Calculated properties

binary-encounter-Bethe (BEB) theory on G0W0 levels//ωB97X-D3(BJ) predicts that gaseous SrBr2 (name: strontium dibromide) (remark: not checked against measurements) has a 10 eV total electron ionisation (EI) cross-section of 0.00771 Å², a 12 eV total electron ionisation (EI) cross-section of 1.88 Å², a 15 eV total electron ionisation (EI) cross-section of 4.82 Å², a 20 eV total electron ionisation (EI) cross-section of 8.26 Å², a 30 eV total electron ionisation (EI) cross-section of 11.9 Å² and a 50 eV total electron ionisation (EI) cross-section of 13.6 Å².
LDA on r²SCAN+rVV10 geometries gives a free-standing α-Al$_{2}$O$_{3}$(0001) slab (corundum, R-3c) with 7 cation layers (indexed on a 4.8 × 4.8 × 13.0 Å cell, 2×2 cell, bare, doped with 2 N for O and 1 O vacancy per 78 Å² cell, dopants in the second cation layer) (remark: the same calculation in r2SCAN+rVV10 missed its lab check; includes a move of the O vacancy to the surface) a segregation energy relative to the middle of the film (negative if favorable) of -1.016 eV per N.
r²SCAN+rVV10 on r²SCAN geometries predicts that Rh_i in amorphous Ta$_{3}$N$_{5}$ (defect charge +3, E$_{F}$ at mid-gap, mean over cells (lowest-energy site in each)) (remark: not checked against measurements; a learned potential made the glass) has a solution energy with bulk rhodium as the reference state of -0.55 eV and an insertion energy relative to an isolated Rh atom of -6.34 eV.
harmonic transition-state theory on RPBE//rev-vdW-DF2 gives the reaction Al(CH3)(Cp)* → Al(CH3)* + (Cp)* on Al-terminated NiAl(100) (remark: an adsorbate's ring lies on the surface, and has nearly left its metal; no saddle, as the path falls straight to the products) a log10(k$_{f}$/s⁻¹) at 200 °C of 11.7, a log10(k$_{f}$/s⁻¹) at 300 °C of 12.0 and a log10(k$_{f}$/s⁻¹) at 400 °C of 12.2.
harmonic transition-state theory on optB88-vdW//rev-vdW-DF2 gives Ir(cyclo-CCHCHCHCH)(CH$_{2}$CHCHCH$_{2}$)* → Ir(CH$_{2}$CHCHCH$_{2}$)* + cyclo-CCHCHCHCH* on Ir(100) (remark: the same calculation in rev-vdW-DF2 missed its lab check on barriers) a log₁₀(k_−1/s⁻¹), reverse step, per site with θ = 1 for each reacting adsorbate, T = 300 °C of 9.8.
RPBE-D3//r²SCAN+rVV10 predicts that GaEt3 adsorbed on hydroxylated monoclinic HfO2(001), with 7.6 bridging OH per nm² (molecular adsorbate, areal density 0.95 nm⁻²) (remark: not checked against measurements) has an adsorption energy, defined as E(adsorbate/surface) − E(surface) − E(free adsorbate) of -1.07 eV.
optB88-vdW//rev-vdW-DF2 gives MoOBr adsorbed on Si-terminated Mo3Si(110) precovered with 11.8 O per nm² (1.35 nm² cell) (remark: the same calculation in rev-vdW-DF2 missed its lab check on clean surfaces; the surface itself rearranges; the layer rearranges into a higher form than its reference, and a lower one may exist; the layer has a lower arrangement that the search missed) an energy of adsorption (negative = exothermic) of -4.66 eV and a weakening of adsorption relative to the clean surface (positive if weaker) of 0.51 eV.
DD-PBE0 on r²SCAN geometries predicts that an extra Ag atom in phosphosilicate glass with one P to eight Si (charge 0, mean over cells' lowest sites) (remark: not checked against measurements; the glass is a bond-switching model) has an insertion energy relative to an isolated Ag atom of 0.20 eV.
r²SCAN ΔSCF on r²SCAN+rVV10 geometries gives a C atom (bonded to 3 H and S) of intact adsorbed MeSH on clean (100) facet of the cubic polymorph of TaN (distorted structure) (surface coverage 0.65 nm⁻²) (remark: not checked against measurements; the thin slab distorts; the surface is metastable, as it has a lower form; the slab is probably too thin, so it may be 0.4 eV off) a core-level C 1s binding-energy shift (relative to C bonded to 3 H and S in gaseous MeSH, after adding the adsorbate-free surface's work function) of -2.11 eV, an initial-state part of the C 1s shift (relative to C bonded to 3 H and S in gaseous MeSH, after adding the adsorbate-free surface's work function) of 0.87 eV and a final-state (screening) part of the C 1s shift (relative to C bonded to 3 H and S in gaseous MeSH, after adding the adsorbate-free surface's work function) of -2.98 eV.
optB88-vdW//rev-vdW-DF2 predicts that the dissociation of HfF$_{3}$* into HfF$_{2}$* and F* on the Si-terminated HfSi(210) surface (lattice parameters b < c < a) (remark: the same calculation in rev-vdW-DF2 missed its lab check) has an activation barrier relative to the adsorbed reactant of 1.14 eV.
r²SCAN+rVV10 predicts that the band of the Si-O stretch of OH bonded to Si (3 modes per cell) at the reacting site before the step O-H* + SiMe3(NMe2) → O-SiMe3* + HNMe2 on 4H-SiC(0001), with one OH on each top Si atom (1.0 nm² cell) (remark: an idealized termination) has a ⟨d⟩ of the stretching bonds of 1.654 Å and a Cartesian harmonic force constant k coupling the two atoms along their bond of 23.5 eV/Å².
optB86b-vdW gives a parallel MgCl$_{2}$-on-SnS$_{2}$ heterobilayer sliding from the AbC AbC to the AbC BcA configuration (registry given bottom first, anions in caps, strained to a shared lattice constant a) (remark: not checked against measurements) a lattice const. of 3.654 Å, a change in the electrostatic potential jump, upper minus lower vacuum of -25.4 mV, an out-of-plane 2D switchable polarisation (magnitude of ΔP$_{z}$/2) of 0.112 pC/m and a peak interlayer shear stress out of AbC AbC stacking of 249 MPa.
DFT-r2SCAN gives Ru substituting for Ni at the Σ5 (210)[001] symmetric tilt grain boundary in fluorite NiSi2 (substituting on the most open Ni site, one solute atom per 1.30 nm²) (remark: not checked against measurements) a segregation energy relative to a substitutional site in bulk NiSi$_{2}$ (negative = favorable segregation) of -0.33 eV.
LAK with a full core hole on r²SCAN geometries gives an O atom (neighbours In at 2.07 Å (which has 5 O), In at 2.12 Å (5 O), In at 2.16 Å (5 O)) in low-density non-crystalline InGaZnO$_{4}$ (mass density 4.75 g/cm³) (no defects, quench #8, broadening = 1 eV, energy calibrated to expt. ZnO peak) (remark: such values missed their lab check; a learned potential made the glass) an O K-edge absorption onset at a cross section of 0.25 Mb of 531.27 eV, an absorption-weighted mean photon energy ⟨E⟩ at the O K edge from 528 to 548 eV of 538.12 eV, a photon energy of the 1st of 2 absorption maxima at the oxygen K edge of 533.0 eV and an absorption peak position E$_{peak}$ at the O K edge (peak 2 of 2) of 538.8 eV.
DFT-r2SCAN gives a Pd-on-Ti substitution in rutile titanium(IV) oxide (spin-polarized, total moment 0 μB at charge state 0 and 1 μB at charge state -1) (remark: depends on the cell's size; from an extrapolated curve; such barriers missed their lab check, and real ones can be far lower) a height of the crossing point above the initial-state minimum in the configuration coordinate diagram, electron capture at q = 0 of 0.03 eV.
ωB97M-V/SMD//B3LYP-D4 with no outer waters gives TaO(C$_{6}$H$_{5}$O$_{7}$)(OH)$_{2}$²⁻ (aq) (distorted octahedral, singlet, ligand bound by 1 alcohol O and 2 carboxyl O, protonated at carboxyl O; ligand, in any protonation state: citrate) an E$_{HOMO}$ of -9.667 eV, a LUMO eigenvalue (state may have diffuse character) of 0.870 eV, a solvation energy from a continuum solvent model of -735.8 kJ mol⁻¹ and a molecular dipole moment referenced to the center of mass of 6.85 D.
HSE06 on r²SCAN+rVV10 geometries predicts that tetragonal HfO$_{2}$:Al,P (P42/nmc, 3.12% Al and 3.12% P relative to all cations) (no applied stress, one SQS realization with cell contents Hf$_{30}$AlPO$_{64}$) (remark: not checked against measurements; the tetragonal cell is distorted, and is tetragonal only on average) has a calculated E$_{g}$ (counting any defect levels) of 6.09 eV.
HSE06 on r²SCAN geometries predicts that an O atom (bonded to 3 In at 2.05 to 2.08 Å) in In-Ga-Zn oxide (amorphous, 5:1:6 metal atomic ratio) (defect-free quenched configuration #5) (remark: such values missed their lab check; a learned potential made the glass) has a ¹⁷O quadrupolar coupling constant C_Q of 5.53 MHz.
ωB97M-V/SMD//B3LYP-D4 gives OH⁻-mediated Si–O bond scission in aqueous Si(OH)$_{3}$-OTi(OH)$_{3}$ (a molecular model of titanium silicate) (with 3 extra explicit water molecules and 1 M etchant, via an associative route) (remark: this method missed its lab check; the metal has fewer neighbors than in many solids, so may react far more easily than its film; the metal may hold too few waters; forms with a further bridge, which can be much lower, were left out) a gas-phase electronic energy component of the Gibbs free energy of activation at 25 °C of 105.3 kJ mol⁻¹, an implicit-solvent correction to the activation free energy at 25 °C of -41.9 kJ mol⁻¹, a ΔZPVE term in ΔG‡ (25 °C) of -3.4 kJ mol⁻¹, a thermal enthalpy term in the activation free energy at 25 °C of -1.0 kJ mol⁻¹ and an entropic contribution (−TΔS‡) to the Gibbs free energy of activation at 25 °C of 2.0 kJ mol⁻¹.
DFT-r2SCAN predicts that an O atom (bonded to 1 In and 2 Zn; 1.73 Å from the defect) at interstitial H (charge +1; as a hydroxyl; nearest metals Zn at 2.5 Å, Zn at 2.5 Å, In at 2.7 Å, In at 2.7 Å and In at 2.7 Å) in amorphous In-Ga-Zn oxide (In:Ga:Zn = 1:1:2) (remark: such values missed their lab check; a learned potential made the glass; includes a lasting rearrangement of the glass) has a ¹⁷O quadrupolar coupling constant C_Q of 3.74 MHz and a η$_{Q}$ of 0.15.
r²SCAN on HSE06 geometries predicts that Sn on Ga's site next to a vacancy of Ga in wurtzite GaN (space group P63mc) (charge +1, spin 3/2, about Cs symmetry, nucleus: Sn with 4 N at 1.99 to 2.08 Å, part of the defect, 4.67 Å from the atom with the most spin) (remark: the ground state is unsure; the isotropic part lacks core polarization) has an a$_{iso}$(¹¹⁹Sn) of 27.1 MHz and an anisotropic part (A∥ − a)/2 of the ¹¹⁹Sn hyperfine interaction of 0.78 MHz.
optB86b-vdW on r²SCAN geometries gives Ta migration by the vacancy mechanism in NbAl3 (space group I4/mmm) (on Al's site, paired with a vacancy of Al, rich limits set by the pure elements or spontaneous vacancies, ignoring other compounds) (remark: the same calculation in r2SCAN missed its lab check; an upper bound; diffusion in real samples may be far faster) an E$_{a}$ for diffusion, equilibrium c$_{v}$, Nb-rich of 2.42 eV and an E$_{a}$ for diffusion, equilibrium c$_{v}$, Al-rich of 2.98 eV.
LAK on r²SCAN geometries gives an O atom (bonded to 3 In and 1 Zn; 2.96 Å from the defect) at an O vacancy holding one H (charge -1; as H on metal; the missing O was bonded to 3 In; nearest metals In at 1.7 Å, In at 1.9 Å, In at 2.3 Å, Zn at 3.0 Å and In at 3.8 Å) in a-InZnO (In:Zn = 5:1) (remark: such values missed their lab check; a learned potential made the glass; it may ionize in a larger cell; metals trap two of the electrons, and in HSE06 such forms are almost never as stable as charge +1) a ¹⁷O quadrupolar coupling constant C_Q of 1.62 MHz.
PBEsol + non-self-consistent spin-orbit coupling on rescaled r²SCAN geometries gives a freestanding (001) thin film (t = 1.09 nm) of hafnium disilicide (HfSi$_{2}$) (space group Cmcm, no. 63) (6-monolayer film, J ∥ [100], 300 K) (remark: not checked against measurements) a ballistic Landauer conductance per width of 4.82 G₀/nm, a specific ballistic conductance G$_{b}$/A of 0.344 ×10¹⁵ S/m², a Sharvin conductance per unit area relative to the bulk value of 0.932 and a σ/σ$_{bulk}$ in the constant relaxation time approximation with τ = τ$_{bulk}$ of 0.820.
DFT-PBEsol gives the band of the antisymmetric C-H stretch of CH3 bonded to N (the higher in wavenumber of 2 such; 2 modes per cell) at the reacting site before the step N-Hf(NH2)(NMe2)2* + NH3 → N-Hf(NH2)2(NMe2)* + HNMe2 (earlier: Hf(NMe2)4 binds at N-H and loses NMe2 as HNMe2, then NH3 replaces the grafted group's NMe2 with NH2, releasing HNMe2) on β-phase Si$_{3}$N$_{4}$ (0001) surface with areal densities of 6.0 NH$_{2}$/nm² and 6.0 NH/nm² (A$_{cell}$ = 1.5 nm²) (remark: such values missed their lab check in r2SCAN+rVV10) an intensity-weighted band center in the harmonic approximation of 2999 cm-1.
HSE06 on r²SCAN geometries predicts that an In atom (bonded to 5 O; 3.24 Å from the defect) at interstitial H (charge -1; as H on metal; nearest metals Zn at 1.7 Å, In at 1.9 Å, In at 3.1 Å, Zn at 3.2 Å and In at 3.2 Å) in amorphous In-Ga-Zn oxide (In:Ga:Zn = 4:1:1) (remark: such values missed their lab check, which had only other elements; a learned potential made the glass; usually not the lowest form at this charge; the sign means little, as η is near 1) has a C_Q(¹¹⁵In) of 164 MHz.
rev-vdW-DF2 predicts that the reaction HCOOH* → HCO* + OH* on Ru(10-15) precovered with 1.2 dmpd per nm² (1.69 nm² cell, dmpd: 2,4-dimethylpentadienyl) has a C-O bond length in the transition state (breaking bond) of 2.10 Å, an imaginary frequency of the transition state (magnitude, rigid slab) of 166 cm-1, a net Bader charge on the adsorbate in the activated complex of -0.77 e and a zero-point vibrational energy correction to the forward reaction barrier of -0.08 eV.
optB86b-vdW on r²SCAN geometries gives Li diffusing by the vacancy mechanism in Nb$_{4}$N$_{3}$ (space group I4/mmm, no. 139) (at a Nb lattice site with a paired Nb vacancy, rich limits bounded by the pure elements or by spontaneously forming vacancies, no competing compounds included) (remark: the same calculation in r2SCAN missed its lab check; diffusion in real samples may be far faster) an E$_{a}$ for diffusion, equilibrium c$_{v}$, Nb-rich of 5.45 eV and an E$_{a}$ for diffusion, equilibrium c$_{v}$, N-rich of 3.44 eV.
DFT-r2SCAN predicts that a Zn atom (bonded to 4 O; 2.48 Å from the defect) at an O vacancy holding two H (charge +2; as one H on metal and a hydroxyl; the missing O was bonded to 1 Ga and 3 Zn; nearest metals Ga at 1.8 Å, Zn at 1.9 Å, Zn at 2.5 Å, Ga at 3.2 Å and Zn at 3.2 Å) in amorphous Ga-Zn oxide (Ga:Zn = 1:5) (remark: such values missed their lab check; a learned potential made the glass) has a ⁶⁷Zn quadrupole coupling C_Q (eQV_zz/h) of -26.4 MHz and a η$_{Q}$ of 0.22.
DFT-r2SCAN predicts that cobalt disilicide (CoSi$_{2}$) (space group Fm-3m, no. 225) (fluorite, sheared on the (110) plane in the [001] direction, all other stresses relaxed to zero) (remark: the structure may change to another form before the highest stress; past the first instability in r2SCAN) has a Cauchy shear stress τ under 28% shear deformation of 20.1 GPa, a Cauchy shear stress τ under 31.5% shear deformation of 22.8 GPa, a Cauchy shear stress τ under 35% shear deformation of 24.4 GPa, a Cauchy shear stress τ under 38.5% shear deformation of 23.9 GPa and a Cauchy shear stress τ under 42% shear deformation of -3.85 GPa.
DD-r²SCAN gives O on N's site next to interstitial H in wurtzite AlN (space group P63mc) (net spin 0 μB at charge +2 and 1 μB at charge +1, in a metastable form at charge +2) (remark: one charge is never the lowest (negative U); the pair isn't bound at some charges; from an extrapolated curve; such values missed their lab check) an E(q = +1, R$_{eq}$ of q = +2) − E(q = +1, R$_{eq}$ of q = +1) of 2.93 eV.
rev-vdW-DF2 gives an ordered monolayer of the phosphonic acid C8H19O3P (R-PO(OH)2 → RPO3H* + H*, R = octyl, H* on a surface anion) on bare MgO(100) (3.79 molecules per nm², 1 per cell) (remark: this kind of calculation missed its lab check; such changes were mostly too negative) a coating-induced vacuum level shift without band bending of 0.98 eV.